Formula; Symmetry; System; Method; Site spin magnetisation (Voronoi-cell integration) [electrons]
diamond cubic Si; Fd-3m; Ga on Si's site next to a vacancy of Si, charge -1, spin 1, about C3v symmetry, nucleus: Si with 4 Si at 2.36 to 2.37 Å, 3.98 Å from the atom with the most spin, mean of 3 alike; DD-PBE0 on HSE06 geometries; 0.025